Simulation summary

A Cl atom (bonded to Al) of intact adsorbed AlCl3 on clean β-Si3N4(0001) surface (adsorbate coverage of 0.67 per nm²) was studied in r2SCAN ΔSCF on r2SCAN+rVV10 geometries (remark: its lab check passed, but had no case like this; the surface is metastable, as it has a lower form; at best metastable, as a reacted form is lower), where its chlorine 2p3/2 ionisation energy referred to the adsorbate-free surface's vacuum level after calibration against a single measured line equals 205.46 eV.
gaseous Al2Me6 (name: trimethylaluminium dimer) was studied in ωB97M-V//ωB97X-D3(BJ) (remark: not checked against measurements), where its adiabatic electron affinity including structural rearrangement of the anion equals 0.13 eV.
silicon ad-atom on a single freestanding sheet of 2H-phase MoTe2 was studied in r2SCAN+rVV10 with spin–orbit coupling (remark: the same atoms are lower as another defect; such values missed their lab check), where its (2+/+) charge transition level above the VBM equals -0.04 eV, its (2+/+) charge transition level below the CBM equals 1.08 eV, its vacuum-referenced (+2/+1) charge transition level equals -4.99 eV, its (+/0) charge transition level above the VBM equals 0.45 eV, its (+/0) charge transition level below the CBM equals 0.59 eV and its vacuum-referenced (+1/0) charge transition level equals -4.50 eV.
Within rev-vdW-DF2, CN adlayer on the Rh(211) surface (surface cell area 1.07 nm²) is found to have a work function Φ at 9.4 nm⁻² of 7.64 eV, a layer-averaged Bader charge of the adsorbates at a surface density of 9.4 nm⁻² of -0.52 e, a work function Φ at 10.3 nm⁻² of 7.96 eV, a layer-averaged Bader charge of the adsorbates at a surface density of 10.3 nm⁻² of -0.49 e, a work function Φ at 11.2 nm⁻² of 8.18 eV and a layer-averaged Bader charge of the adsorbates at a surface density of 11.2 nm⁻² of -0.45 e.